DFT results

We ran DFT (r2SCAN) on CoGe4 [I4/mmm, tetragonal] and found that its enthalpy of formation is 0.10 eV/atom.
We ran DFT (r2SCAN) on Pt5SnSi [P4/mmm, tetragonal] and found that its spectral width of the indefinite-permittivity range is 0.00 eV and its absorptive part ε_2 of the interband dielectric function averaged from 800 to 2500 nm is 35.
We ran DFT (r2SCAN) on Zr2Zn3Sn [Fmmm] and found that its mean Zr Bader volume is 16.3 Å3, its mean Zn Bader volume is 17.2 Å3 and its mean Sn Bader volume is 25.2 Å3.
We ran DFT (r2SCAN) on BaNi2Ge [Pmmn, orthorhombic] and found that its stiffness matrix element C11 is 167 GPa, its stiffness matrix element C12 is 39.0 GPa, its stiffness matrix element C13 is 35.0 GPa, its stiffness matrix element C22 is 111 GPa, its stiffness matrix element C23 is 47.2 GPa and its stiffness matrix element C33 is 88.0 GPa.
When Rb3Am(PO4)2 [P-3m1, trigonal] is calculated with DFT (r2SCAN), the enthalpy of formation is -2.65 eV/atom.
We ran r2SCAN+rVV10 on AuIrF6 [P-1] and found that its local magnetic moment on Au is 0.50 μ_B and its local magnetic moment on Ir is 0.59 μ_B.
We ran r2SCAN+rVV10 on CoNbTe2 [P21/c] and found that its imaginary part of the dielectric constant due to interband transitions at 3 eV is 13 and its imaginary part of the dielectric constant due to interband transitions at 5 eV is 9.4.
We ran DFT (r2SCAN) on ScFe5Ga7 [Imm2, orthorhombic] and found that its N_3d(E_F) of Sc in states/(eV·Sc atom) is 0.61, its N_3d(E_F) of Fe in states/(eV·Fe atom) is 0.63, its N_4s(E_F) of Ga in states/(eV·Ga atom) is 0.032 and its N_4p(E_F) of Ga in states/(eV·Ga atom) is 0.16.